Simulation summary

Crystal; Symmetry; Theory; Result; expt.
Ca2H2S3; P-3m1; GGA-PBEsol; density 2.13 g/cm³; -
monoclinic Ba4 Ge4 H1; P2_1/m; r2SCAN+rVV10; "density 5.27 g/cm³; energy above competing phases 11 meV/atom; cohesive energy 3.76 eV/atom; states at Fermi level 0.26 per eV per atom"; -
cubic Ru1 Sb1 Sc1 Tc1; F-43m; r²SCAN; "density 9.31 g/cm³; energy above competing phases 190 meV/atom; cohesive energy 5.19 eV/atom; states at Fermi level 0.79 per eV per atom"; -
LaZr2Mo6; P-3m1; GGA-PBE; "density 8.62 g/cm³; cohesive energy 6.02 eV/atom; states at Fermi level 0.78 per eV per atom"; -
RbHS; Pnma; r²SCAN; "density 2.47 g/cm³; energy above competing phases -149 meV/atom; cohesive energy 2.92 eV/atom"; -
orthorhombic Pd2 Pt1 Zn3; Cmmm; r²SCAN; "density 11.95 g/cm³; energy above competing phases 0 meV/atom; cohesive energy 3.66 eV/atom; states at Fermi level 0.20 per eV per atom"; -
W3ReSiAs5; Cm; r²SCAN; "density 11.19 g/cm³; cohesive energy 5.17 eV/atom; states at Fermi level 0.283 per eV per atom"; -
AlB2-type BaGa2; P6/mmm; GGA-PBE; "density 5.20 g/cm³; cohesive energy 2.86 eV/atom; states at Fermi level 0.71 per eV per atom"; -
hexagonal lithium peroxide; P6_3/mmc; r²SCAN; "density 2.39 g/cm³; energy above competing phases -34 meV/atom; cohesive energy 3.74 eV/atom"; density = 2.36 g/cm³ (given as specific gravity)
tetragonal Ga1 In1 S4 Zn1; I-4; r2SCAN+rVV10; "density 4.08 g/cm³; cohesive energy 3.66 eV/atom"; -
La2CCl2; Immm; r2SCAN+rVV10; "density 4.59 g/cm³; energy above competing phases 106 meV/atom; cohesive energy 5.49 eV/atom; states at Fermi level 0.20 per eV per atom"; -
hexagonal Hg1 N1 Ti2; P6_3/mmc; r²SCAN; "density 9.10 g/cm³; energy above competing phases -34 meV/atom; cohesive energy 4.80 eV/atom; states at Fermi level 0.46 per eV per atom"; -
BaTh2Ir3; Cmcm; GGA-PBE; "density 12.82 g/cm³; energy above competing phases 53 meV/atom; cohesive energy 6.76 eV/atom; states at Fermi level 0.49 per eV per atom"; -
triclinic O6 U1 W1; P-1; r2SCAN+rVV10; "density 7.46 g/cm³; energy above competing phases 39 meV/atom; cohesive energy 6.68 eV/atom"; -
tetragonal O4 Sn2 Th1; I4/mmm; r2SCAN+rVV10; "density 7.74 g/cm³; energy above competing phases 74 meV/atom; cohesive energy 6.11 eV/atom"; -
tetragonal Au1 Pt1 Ti1; P4/nmm; r²SCAN; "density 15.04 g/cm³; energy above competing phases -40 meV/atom; cohesive energy 5.38 eV/atom; states at Fermi level 0.41 per eV per atom"; -
α-lithium gallium oxide; -; r2SCAN+rVV10; "density 5.18 g/cm³; energy above competing phases 18 meV/atom; cohesive energy 4.82 eV/atom"; LiGaO2 (orthorhombic, class 2mm, Pna21): density = 4.19 g/cm³
cubic Dy6 Ge7 Ni16; Fm-3m; r²SCAN; "density 9.68 g/cm³; energy above competing phases 42 meV/atom; states at Fermi level 0.71 per eV per atom"; -
tetragonal Lu1 O8 Sc1 V2; I-4m2; r²SCAN; "density 5.09 g/cm³; energy above competing phases 8 meV/atom; cohesive energy 6.55 eV/atom"; -
Ca4P6N12Se; I-43m; r²SCAN; "density 2.99 g/cm³; cohesive energy 5.01 eV/atom"; -
WTeSe; C2/m; optB86b-vdW; "density 9.10 g/cm³; states at Fermi level 0.285 per eV per atom"; -
rhombohedral KSbO3 (potassium metaantimonate); R-3; r²SCAN; "density 4.50 g/cm³; energy above competing phases -81 meV/atom; cohesive energy 4.14 eV/atom"; -
Be(OH)2; Aea2; r2SCAN+rVV10; "density 2.18 g/cm³; energy above competing phases 30 meV/atom; cohesive energy 4.68 eV/atom"; "Be(OH)2 (P212121): cohesive energy = 517.98 kcal/mol (single crystal, atomization enthalpy at 298.15 K); Be(OH)2 (behoite, β, P212121): density = 1924 kg/m³ (298 K)"
cubic Cu2 Rh1 Sn1; F-43m; r²SCAN; "density 10.06 g/cm³; cohesive energy 4.22 eV/atom; states at Fermi level 0.413 per eV per atom"; -